DFT results

At the DFT (r2SCAN) level, an O atom (bonded to 1 In, 1 Ga and 1 Zn; 2.44 Å from the defect) at interstitial H (charge -1; as a hydroxyl; nearest metals In at 2.5 Å, In at 2.7 Å, Zn at 2.7 Å, In at 2.7 Å and In at 2.9 Å) in low-density amorphous InGaZnO4 (5.53 g/cm³) (remark: such values missed their lab check; a learned potential made the glass; metals trap two of the electrons, and in HSE06 such forms are almost never as stable as charge +1; includes a lasting rearrangement of the glass) shows a quadrupole coupling C_Q of ¹⁷O of -5.22 MHz and a field-gradient asymmetry η of 0.71.